HSE06 hybrid DFT gives the (001) facet of monoclinic Ni3Ge4 in No. 12 (9.3-Å-thick slab) a computed E_g of 0.00 eV.
DFT (PBEsol) predicts that the (100) facet of tetragonal In2ScYN4 in No. 119 (4.7-Å-thick slab) has a computed E_g of 1.00 eV.
DFT (PBEsol) predicts that the (10-10) facet of hexagonal IrLaSb in No. 189 (19.4-Å-thick slab) has a computed E_g of 0.00 eV.
DFT-LDA predicts that the (11-20) facet of trigonal Al2C in No. 164 (7.7-Å-thick slab) has a computed E_g of 0.00 eV.
HSE06 hybrid DFT gives the (11-20) facet of rhombohedral Ge4S2SeTe in No. 160 (7.8-Å-thick slab) a computed E_g of 1.54 eV.
HSE06 hybrid DFT predicts that the (010) facet of monoclinic BaPt2GeBi in No. 11 (7.0-Å-thick slab) has a computed E_g of 0.00 eV.
HSE06 hybrid DFT gives the (001) facet of cubic Pd12Mo in No. 204 (3.7-Å-thick slab) a computed E_g of 0.00 eV.
rev-vdW-DF2 gives an isolated sheet of rhombohedral NbPo2H in No. 160 (layer count 1) a computed E_g of 1.00 eV.
r2SCAN meta-GGA gives a (101) surface slab of Mn2WTa3 (roughly 12 Å in thickness, a {310} face of the cubic parent, outermost manganese substituted with iron) a computed E_g of 0.00 eV.
HSEsol+SOC predicts that the (001) facet of orthorhombic MgCaGe in No. 62 (4.1-Å-thick slab) has a computed E_g of 0.70 eV.
vdW-DF-cx predicts that tetragonal RbHI2 in No. 140 has a computed E_g of 3.96 eV.
HSE06 hybrid DFT gives the (11-20) facet of hexagonal AlV4C2P in No. 187 (5.9-Å-thick slab) a computed E_g of 0.00 eV.
BLYP predicts that CrIr2 in P-62m has a computed E_g of 0.00 eV.
DFT (PBEsol) predicts that the (100) facet of tetragonal Al8Ru in No. 139 (12.6-Å-thick slab) has a computed E_g of 0.00 eV.
r2SCAN meta-GGA gives the (10-10) facet of hexagonal Au5Sc in No. 189 (17.3-Å-thick slab) a computed E_g of 0.00 eV.
DFT (PBEsol) gives the (11-20) facet of rhombohedral OsFrF6 in No. 148 (4.0-Å-thick slab) a computed E_g of 1.26 eV.
HSE12s predicts that the (100) facet of tetragonal MoTa3 in No. 129 (9.7-Å-thick slab) has a computed E_g of 0.00 eV.
optB88-vdW predicts that the (110) facet of tetragonal CuPtZr4 in No. 123 (7.0-Å-thick slab) has a computed E_g of 0.00 eV.
SG4 predicts that Rb2K2CdP2 in R-3m has a computed E_g of 0.69 eV.
DFT (PBEsol) predicts that monoclinic LaBa2O3 in No. 12 has a computed E_g of 0.00 eV.
DFT (PBEsol) predicts that a (100) film of Sc2Ni6Si (about 8 Å thick (on the ordered crystal's own axes)) has a computed E_g of 0.00 eV.
rMS-RPBEl predicts that orthorhombic GaTi2Si3 in No. 38 has a computed E_g of 0.00 eV.
DFT (PBEsol) gives a (110) film of ZrAu2 (about 10 Å thick, with Cd for the outermost Au) a computed E_g of 0.00 eV.
PBEsol+DMFT predicts that the (010) facet of orthorhombic GaFe2Mn in No. 71 (8.0-Å-thick slab) has a computed E_g of 0.00 eV.
HISS+SOC gives the (101) facet of tetragonal Lu2Ba3O6 in No. 139 (8.4-Å-thick slab) a computed E_g of 4.40 eV.
HSE06 hybrid DFT predicts that the (010) facet of orthorhombic AuLaSrSTe2 in No. 63 (7.2-Å-thick slab) has a computed E_g of 1.60 eV.
DFT (PBEsol) gives the (10-10) surface of Ti3Ir2NiGa3 in P-62m (6.1 Å film) a computed E_g of 0.00 eV.
HSE06+D3 predicts that monoclinic PdP2S6 in No. 5 has a computed E_g of 1.38 eV.
HSEsol predicts that a (110) surface slab of Al5Cu (roughly 9 Å in thickness, a {111} face of the cubic parent, outermost aluminum substituted with indium) has a computed E_g of 0.00 eV.
HSE06 hybrid DFT gives tetragonal InScLa in No. 129 a computed E_g of 0.00 eV.
mBEEF predicts that the (11-20) surface of Ca2NiCu in R3m (8.1 Å film) has a computed E_g of 0.00 eV.
HSE06 hybrid DFT gives the (010) surface of TiTaAl4 in Cmcm (18.2 Å film) a computed E_g of 0.00 eV.